DFT results

[ωB97X-D3(BJ)] gas-phase protolysis Ir(acac)(cod) + CH3CH(CH3)OH → Ir(CH3CH(CH3)O)(cod) + Hacac, Hacac: acetylacetone (enol), acac: acetylacetonate, cod: 1,5-cyclooctadiene: Ir-O distance (reacting bond in the first reactant) = 2.06 Å, Ir-O Mayer bond order (reacting bond in the first reactant) = 0.87, Hirshfeld charge on the Ir in the first reactant = 0.20 e, H-O distance (reacting bond in the second reactant) = 0.96 Å, H-O Mayer bond order (reacting bond in the second reactant) = 0.98
[ωB97X-D3(BJ)] the gas-phase protolysis Ir(cod)Cp + HCOOH → Ir(HCOO)(cod) + CpH, cod: 1,5-cyclooctadiene: Ir-O distance (new bond in the first product) = 2.15 Å, Ir-O Mayer bond order (new bond in the first product) = 0.79, Hirshfeld charge on the Ir in the first product = 0.23 e, H-C distance (new bond in the second product) = 1.11 Å, H-C Mayer bond order (new bond in the second product) = 0.92